Computed values

a-La₂Si₂O₇, reaction Si-O + NH3 → Si-NH2 + H-O of one molecule with one Si-O bond, attack on Si with 4 O ligands, at one bond of length 1.63 Å selected for a low TS, leaving O attached to 1 Si and 2 La at 100° and 130° relative to the bond | r2SCAN+rVV10 (remark: a learned potential made the glass; the highest of 3 saddles) | calculated Eg (Γ point, TS): 4.34 eV